According to TASK, a Si vacancy with added 3 H near the interface of nitrided SiO2 on 4H-SiC(11-20) (2.2 Å into the 4H-SiC from interface 1) (remark: one site in one model; one charge is only metastable; the same calculation in HSE06 missed its lab check) has a +1/0 CTL referenced to the 4H-SiC VBM of -0.11 eV.